Calculated properties

compound & space group & case & functional & adhesion energy per unit area on Ru(0001) calculated with r2SCAN+rVV10 [J/m2] \\
\hline
V$_{2}$WC$_{3}$ & P6$_{3}$/mmc & partner: Ru(0001), face: (0 0 1) & r²SCAN+rVV10 & 6.36 \\